DFT results

- SrCaMgBiSb in Cmc2_1: DFT-PBEsol bulk elastic modulus 36 GPa
- TiTa4Mo in C2/m: EAM (force field) bulk elastic modulus 180 GPa